HfO₂ (space group Pca2₁, no. 29), Sn in an interstitial position, lowest-energy structure on the migration pathway by r²SCAN (remark: a rival form or path lies close; not checked against measurements) -> algebraically smallest eigenvalue of Pij, the elastic dipole tensor, in the 0 charge state (positive if the crystal expands) 36.9 eV, second-largest principal component of the elastic dipole tensor for charge state 0 (positive if the defect expands the lattice) 39.8 eV, maximum eigenvalue of the elastic dipole tensor Pij for q = 0 (positive = expansive) 44.1 eV
aluminum replacing hafnium paired with a vacancy of oxygen at the 180-degree domain wall on (110) in polar orthorhombic (Pca21) HfO₂, with the tetragonal pattern reversed and the polar layers in register, charge +1, defect at (0, 0, 0) and (0.25, -0.25, 0.25) of the non-polar parent's cell, 3-fold O site, one defect per 73 Å² of wall by LDA on r2SCAN+rVV10 geometries (remark: not checked against measurements; uncorrected for its images' field, which can attract the wall) -> trapping energy of the defect at the domain wall, positive if attractive 0.711 eV, magnitude of the energy change of the defect from one domain to the other 0.000 eV
wurtzite GaN, H in an interstitial position paired with an In atom occupying a Ga lattice site, charge +1, Cs symmetry, local vibrational mode: the 4th highest of 6, mostly of atoms other than the defect's H, in a phonon gap by r²SCAN -> modal KE fraction (N neighbour, 1.03 Å from defect H) 0.76
gaseous CF3CHO⁻, doublet, anion of: trifluoroacetaldehyde by ωB97X-D3(BJ) -> r_min(C–F bond) 1.370 Å, longest C–F bond distance 1.402 Å, C–C interatomic distance 1.467 Å, C–H bond length 1.101 Å, C–O bond length 1.284 Å
HN(CH₃)₂/Mo₃Si(110) (Si-terminated) by rev-vdW-DF2 (remark: this method missed its lab check on binding energies) -> harmonic Gibbs free energy of adsorption at 10 Pa and 200 °C 0.12 eV, harmonic Gibbs free energy of adsorption at 10 Pa and 300 °C 0.38 eV, harmonic Gibbs free energy of adsorption at 10 Pa and 400 °C 0.64 eV
polar orthorhombic (Pca21) HfO2 with Ca on 6.25% of the cation sites and Mo on 6.25% of the cation sites, stress-free, one quasi-random Hf28Ca2Mo2O64 cell by r2SCAN+rVV10 -> mean static dielectric constant at fixed strain 23.4, clamped static relative permittivity along a (long axis) 20.4, εb at fixed strain (static) 25.3, low-frequency dielectric constant along [001], the polar axis, at constant strain 24.5
sinoite (Si₂N₂O), Ge atom occupying a Si lattice site, charge -1, spin 1/2, about C1 symmetry, nucleus: O with 1 Si at 1.61 Å and 1 Ge at 1.89 Å, 1.89 Å from the atom with the most spin by PBEsol on HSE06 geometries (remark: this charge is never the stable one) -> isotropic part of the ¹⁷O hyperfine tensor -143 MHz, ¹⁷O anisotropic hfi parameter (A∥ − a)/2 -27.3 MHz, oxygen-17 quadrupole coupling constant (QCC) 3.75 MHz, local spin population from Voronoi analysis 0.183 electrons
single Pt adatom on free-standing pristine graphene under 2% biaxial tensile strain by rev-vdW-DF2 on r2SCAN+rVV10 geometries (remark: not checked against measurements; assumes that the spin changes freely) -> out-of-plane migration barrier through the layer from the landing site 8.68 eV
the gas-phase reaction InH3(NH3) → InH3 + NH3 by a collision-limit estimate on r2SCAN-D4//PBE0-D3(BJ) (remark: not checked against measurements) -> common logarithm of an upper bound on the high-pressure-limit rate constant in s⁻¹ at 200 °C 7.9, common logarithm of an upper bound on the high-pressure-limit rate constant in s⁻¹ at 300 °C 9.3, common logarithm of an upper bound on the high-pressure-limit rate constant in s⁻¹ at 400 °C 10.3
solid Ru(C18H30)(cod) (C18H30 has SMILES CCc1c(CC)c(CC)c(CC)c(CC)c1CC), molecular crystal, SG P-1, 2 f.u./primitive cell by r2SCAN-D4//rev-vdW-DF2 (remark: the same calculation in rev-vdW-DF2 missed its lab check on differences between like compounds) -> static sublimation energy without vibrational contributions 128.9 kJ mol⁻¹, heat of sublimation at 298 K (approximated as static energy − 2RT) 123.9 kJ mol⁻¹, D4 dispersion correction to the static sublimation energy 93.5 kJ mol⁻¹
[Fe(H₂O)₆]²⁺ + H₃SiO₄⁻ = [Fe(H₃SiO₄)(H₂O)₅]⁺ + H₂O (aqueous), ligand, in any protonation state: silicate by r2SCAN-D4/SMD//B3LYP-D4 with 12 explicit outer waters (remark: the same calculation in ωB97M-V/SMD missed its lab check; the method's mean absolute error on like measurements is 1.9 log units) -> log stability constant (log₁₀ K) at 25 °C 3.4
Hf₀.₅Zr₀.₅O₂:Ce (Pca2₁, Ce on 6.25% of cation sites), biaxially strained (-3%) (111) film, single Hf₁₅Zr₁₅Ce₂O₆₄ SQS, coherent polarization reversal by exchange of the polar and nonpolar spacer layers by LDA (remark: not checked against measurements) -> polarization switching barrier 17.0 meV per formula unit, E_reversed − E_initial (dopants fixed in place) -1.6 meV per formula unit, c-axis spontaneous polarization, half the polarization change on switching 56.5 μC/cm²
gas-phase dissociation SnCl(OEt)⁺ → SnCl + OEt⁺ (rearranged) by ωB97M-V//ωB97X-D3(BJ) (remark: not checked against measurements) -> reaction energy for dissociation at 0 K 0.49 eV
decomposition of an adsorbed C6 chain to adsorbed CCCC and adsorbed C2 on silicon-terminated CoSi₂(111), chain-C6: a chain of bare carbon atoms by rev-vdW-DF2 (remark: this method missed its lab check; the surface itself rearranges) -> activation barrier relative to the adsorbed reactant 1.12 eV
InGaZnO₄ (space group P2/m, no. 10), Li atom occupying a Zn lattice site paired with a F atom occupying an O lattice site, Ga and Zn ordered in rows, charge +1, spin 1/2, on the O site with 3 In and 1 Zn at a mean 2.12 Å, about Cs symmetry, nucleus: O with 2 Ga at 1.97 Å and 1 Li at 2.13 Å, with the most spin by DD-PBE0 on HSE06 geometries -> isotropic part of the ¹⁷O hyperfine tensor -51.4 MHz, ¹⁷O anisotropic hfi parameter (A∥ − a)/2 -124 MHz, oxygen-17 quadrupole coupling constant (QCC) -12.6 MHz, local spin population from Voronoi analysis 0.810 electrons
gaseous SnFCl, name: chlorofluorotin by r2SCAN-D4//ωB97X-D3(BJ) (remark: not checked against measurements) -> IP_vert 10.46 eV, adiabatic ionization energy (AIE) 10.29 eV, EA_vert 1.22 eV, adiabatic electron affinity EA_ad 1.42 eV, anion vertical detachment energy 1.54 eV
third transition state in the aqueous cleavage of the Si-O bond of Si(OH)3-OAs(OH)2 (a cluster model of arsenic-doped oxide) by H3PO4, 3 further explicit waters, etchant at 1 mol/L, associative path; at this point: Si-O breaks by B3LYP-D4/C-PCM -> internuclear distance of the scissile Si–O bond to the leaving group 2.223 Å, absolute value of the imaginary frequency 132 1/cm
a-InGaZnO (In:Ga:Zn = 1:3:2), Ga atom (bonded to 5 O; 2.63 Å from the defect) at interstitial H (charge +1; as a hydroxyl; nearest metals Zn at 2.4 Å, Zn at 2.5 Å, In at 2.6 Å, Ga at 2.6 Å and In at 2.7 Å) by HSE06 on r2SCAN geometries (remark: such values missed their lab check; a learned potential made the glass) -> ⁷¹Ga QCC (C_Q) -9.0 MHz
the gas-phase reaction AgI → Ag + I by ωB97M-V//PBE0-D3(BJ) -> bond strength as the dissociation enthalpy at T = 298 K 236.2 kJ mol⁻¹, reaction Gibbs energy, ΔrG, at T = 298 K and p = 1 bar 210 kJ mol⁻¹, reaction Gibbs energy, ΔrG, at T = 500 K and p = 1 bar 191 kJ mol⁻¹, reaction Gibbs energy, ΔrG, at T = 700 K and p = 1 bar 173 kJ mol⁻¹
bare Mo(110), reaction MoCl5 → MoCl4* + Cl* at a full inhibitor layer of butylphosphonic acid (bound by BuPO3H2 → PC4H10O3* + ½ H2; 5.9 per nm²), 1.54 nm² cell, gas at 10 Pa by transition-state theory on rev-vdW-DF2//r2SCAN+rVV10 (remark: not checked against measurements; each molecule is taken to wait as the bound ion; from a constrained structure, not a true saddle; the adsorbed precursor is ionized, so this holds only at about one per cell; the final products' energy is unknown; with estimated vibrations) -> log₁₀ of the net reaction rate per surface site (s⁻¹) at 250 °C, side reactions ignored -66.0, log₁₀ of the net reaction rate per surface site (s⁻¹) at 400 °C, side reactions ignored -51.5, log₁₀ of the net reaction rate per surface site (s⁻¹) at 550 °C, side reactions ignored -42.3
amorphous In-Zn oxide (In:Zn = 1:2), O atom (bonded to 2 In and 2 Zn; 2.65 Å from the defect) at interstitial H (charge -1; as H on metal; nearest metals Zn at 1.5 Å, In at 2.2 Å, Zn at 2.5 Å, In at 2.6 Å and Zn at 2.8 Å) by LAK on r2SCAN geometries (remark: such values missed their lab check; a learned potential made the glass; usually not the lowest form at this charge; includes a lasting rearrangement of the glass) -> ¹⁷O quadrupole coupling C_Q (eQV_zz/h) -3.60 MHz
4H-SiC, O in an interstitial position paired with H in an interstitial position, 4H polytype, charge +1, on the C site with 4 Si at 1.88 to 1.90 Å, atom: Si with 1 O at 1.75 Å and 3 C at 1.82 to 1.86 Å, 1.7 Å from the defect by PBEsol ΔSCF on r2SCAN geometries (remark: such values missed their lab check; the frozen core may make Si's shifts 10 to 20% too large) -> Si 2p core-level shift relative to the same site in the perfect crystal 1.23 eV, Si 2p core-level binding energy shift relative to the average over Si sites in the perfect crystal 1.25 eV
gas-phase dissociative ionization e⁻ + 1,4-C6H4(NH2)2 → C6H6N (SMILES Nc1cc[c]cc1) + NH2⁺ + 2 e⁻, parent molecule: 1,4-diaminobenzene by ωB97M-V//ωB97X-D3(BJ) -> thermochemical threshold at 0 K 15.56 eV
amorphous Ga-Zn-O with Ga:Zn = 2:1, Ga atom (bonded to 5 O at 1.83 to 2.06 Å), defect-free quenched configuration #1 by HSE06 on r2SCAN geometries (remark: such values missed their lab check; a learned potential made the glass) -> ⁷¹Ga QCC (C_Q) -11.4 MHz